Computed values

crystal, space group, system, functional, remark, formation energy [eV per atom]
TiTaSi4, F222, -, LDA, doubtful: it includes the strain energy of another functional's geometry, -0.60
Co9WTaTi, No. 99, -, RPBE, doubtful: it includes the strain energy of another functional's geometry, -0.10
Co2BO3F, No. 62, -, PBE+U, -, -2.09
Al2LuLaO6, No. 51, Pmma order with 67% unlike pairs, PBE, -, -3.29
Sn3S2Se4, No. 8, -, r²SCAN+rVV10, doubtful: it includes the strain energy of another functional's geometry, -0.47
Ni9FeMn2, No. 65, -, PBEsol, -, -0.09
AsTaO2Se2, Cmmm, -, r2SCAN, doubtful: it includes the strain energy of another functional's geometry, -1.08
WSiC2, P-4m2, -, PBE, -, 0.42